First-principles data

According to PBEsol, a neutral H interstitial in Si2CO6 in C2 (36-atom cell, from the pure elements) has an E_f of 1.98 eV.
At the PBEsol level, Si_Ge (q = 0) (site 3 of 3) in rhombohedral Ge3Si5 in R3m (32-atom supercell, Si-rich conditions) (remark: doubtful: it includes the strain energy of another functional's geometry) shows an E_f of 0.09 eV.
According to PET-OMat-S+D3(BJ) (machine-learned potential), V_N (q = 0) (site 2 of 8) in monoclinic GeSi5N8 in Pm (28-atom host supercell, chemical potentials taken from the elemental phases) has an E_f of 4.11 eV.
At the PBEsol level, Se_Te (q = 0) (6-fold site) in a sheet of Sc2SeTe2 (35-atom host supercell, chemical potentials taken from the elemental phases) shows an E_f of -0.70 eV.
At the r2SCAN+rVV10 level, V_Lu (q = 0) in orthorhombic Al2YLuO6 in Imm2 (40-atom host supercell, chemical potentials taken from the elemental phases) (remark: doubtful: it includes the strain energy of another functional's geometry) shows an E_f of 13.55 eV.
According to PBEsol, Zn_i (q = 0) in monoclinic Zn3Cd2S5 in Cm (30-atom host supercell, chemical potentials taken from the elemental phases) has an E_f of 2.45 eV.
At the PET-OMat-S (machine-learned potential) level, a neutral Sn vacancy (next to 14 Li) in Li7Sn2 in Cmmm (36-atom cell, Li-rich) shows an E_f of 0.72 eV.
According to MACE-MPA-0 (machine-learned potential), V_Zn (q = 0) in rhombohedral ZnCdSSe in R3m (28-atom host supercell, chemical potentials taken from the elemental phases) has an E_f of 2.74 eV.
At the RPBE level, V_C (q = 0) (next to 5 Hf and 1 Ti) in tetragonal Hf2TiC2N in I4mm (30-atom host supercell, chemical potentials taken from the elemental phases) (remark: doubtful: it includes the strain energy of another functional's geometry) shows an E_f of 1.24 eV.
According to MACE-MPA-0 (machine-learned potential), V_Si (q = 0) (site 10 of 13) in monoclinic Ge3Si13 in Pm (32-atom supercell, Si-rich conditions) has an E_f of 2.64 eV.
According to r2SCAN, V_Si (q = 0) in tetragonal NiCoSi4 in P4/mmm (24-atom host supercell, chemical potentials taken from the elemental phases) has an E_f of 2.33 eV.
According to SCAN, V_Ge (q = 0) (site 6 of 6) in trigonal SnGe6C in P3m1 (32-atom host supercell, chemical potentials taken from the elemental phases) (remark: doubtful: it includes the strain energy of another functional's geometry) has an E_f of 2.14 eV.
At the MACE-MPA-0 (machine-learned potential) level, V_Hf (q = 0) (site 1 of 3) in monoclinic Zr3Hf3CN5 in Cm (36-atom host supercell, chemical potentials taken from the elemental phases) shows an E_f of 4.32 eV.
At the PBE level, V_C (q = 0) in trigonal MoTiC in P3m1 (27-atom host supercell, chemical potentials taken from the elemental phases) shows an E_f of 2.19 eV.
At the PET-OMat-S (machine-learned potential) level, Ta_i (q = 0) in monoclinic Ta2LuLaO8 in C2 (24-atom host supercell, chemical potentials taken from the elemental phases) shows an E_f of 4.74 eV.
At the PBEsol level, V_Zn (q = 0) in tetragonal Zn4GeSiO8 in I-4 (28-atom host supercell, chemical potentials taken from the elemental phases) shows an E_f of 6.43 eV.
According to PBEsol, a neutral In-on-Sb antisite in Ni2CuInSb in P3m1 (30-atom cell, from the pure elements) (remark: doubtful) has an E_f of 0.31 eV.
According to PBEsol, Na_i (q = 0) in cubic Zn3Na2Te4 in P-43m (36-atom host supercell, chemical potentials taken from the elemental phases) (remark: doubtful: the cells may differ in a second way, such as a distortion that only some of them made, so their differences needn't come from the stated change) has an E_f of -0.87 eV.
At the PBEsol level, Zr_Cu (q = 0) in tetragonal CuZrSi2 in P4/nmm (32-atom host supercell, chemical potentials taken from the elemental phases) shows an E_f of 1.50 eV.
At the PBE level, a neutral O vacancy in a sheet of NbO2 (under +1% of biaxial strain in its plane, 36-atom cell, Nb-rich) shows an E_f of -0.66 eV.
According to rev-vdW-DF2, S_Se (q = 0) in trigonal ZrSSe in P3m1 (27-atom host supercell, chemical potentials taken from the elemental phases) has an E_f of -0.50 eV.
According to PBEsol, V_O (q = 0) (3-fold site) in monoclinic SnMnO4 in P2/m (24-atom host supercell, chemical potentials taken from the elemental phases) has an E_f of 3.24 eV.
According to PBE, Te_Pt (q = 0) in monoclinic PtSnTe4 in P2/m (24-atom host supercell, chemical potentials taken from the elemental phases) (remark: doubtful: it includes the strain energy of another functional's geometry) has an E_f of 1.92 eV.
According to SevenNet-l3i5 (machine-learned potential), V_Rb (q = 0) (14-fold site) in orthorhombic Ba3K3Rb2 in Pmma (32-atom host supercell, chemical potentials taken from the elemental phases) (remark: doubtful: it relaxed to a cell whose proportions differ from the given one's by over 8%) has an E_f of -0.03 eV.
At the optB88-vdW level, V_N (q = 0) (next to 1 Al) in trigonal AlGaNAs in P3m1 (36-atom host supercell, chemical potentials taken from the elemental phases) (remark: doubtful: it includes the strain energy of another functional's geometry) shows an E_f of 2.20 eV.
According to r2SCAN, La_Al (q = 0) in rhombohedral AlLaO3 (40-atom host supercell, chemical potentials taken from the elemental phases) (remark: doubtful: it includes the strain energy of another functional's geometry) has an E_f of 6.32 eV.
According to PBEsol, H_i (q = 0) in layered hexagonal AlN in P63/mmc (48-atom supercell, N-rich conditions) has an E_f of 2.89 eV.
According to LDA, In_Cu (q = 0) in orthorhombic SnInCuO4 in Imma (28-atom host supercell, chemical potentials taken from the elemental phases) (remark: doubtful: it includes the strain energy of another functional's geometry) has an E_f of -1.89 eV.
According to PBEsol, V_O (q = 0) (next to 1 Ge) in tetragonal Hf2GeSiO8 in I-4 (24-atom host supercell, chemical potentials taken from the elemental phases) has an E_f of 3.94 eV.
At the PBEsol level, a neutral Cd vacancy in CdHgSSe in R3m (28-atom cell, from the pure elements) shows an E_f of 3.16 eV.
According to vdW-DF, Mg_i (q = 0) in hcp Mg (36-atom host supercell, chemical potentials taken from the elemental phases) (remark: doubtful: it includes the strain energy of another functional's geometry) has an E_f of 2.63 eV.
At the SevenNet-l3i5 (machine-learned potential) level, Ga_i (q = 0) in trigonal GaIn3N4 in P3m1 (32-atom host supercell, chemical potentials taken from the elemental phases) shows an E_f of 3.70 eV.